formula & symmetry & theory & interband ε$_2$ at 0.5 eV & interband ε$_2$ at 0.75 eV & interband ε$_2$ at 1 eV & interband ε$_2$ at 1.25 eV & interband ε$_2$ at 1.5 eV & interband ε$_2$ at 2 eV \\
\hline
Pt6Ag5 & C2/m & r2SCAN & 130 & 77 & 53 & 39 & 29 & 19 \\